Simulation summary

r2SCAN+U run on BaSr7MnTi7O24 in R3m finished: formation energy per atom = -3.34 eV/atom
r2SCAN meta-GGA run on BaAgScSe2S in Cmcm finished: number of 4d electrons per silver atom in filled states = 9.7, occupied Ag 4d band center relative to the valence band maximum = -4.05 eV, number of 5p electrons per barium atom in filled states = 6.0, occupied Ba 5p band center relative to the valence band maximum = -12.95 eV, number of 3d electrons per scandium atom in filled states = 1.6, number of 4p electrons per selenium atom in filled states = 5.0
r2SCAN+U run on Pb2MnReO6 in C2/m finished: net spin moment = 0.40 μB per atom
r2SCAN+rVV10 run on Tl2SrBe2F8 in C2 finished: shortest Be–F distance = 1.54 Å, shortest Sr–F distance = 2.49 Å, shortest Tl–F distance = 2.63 Å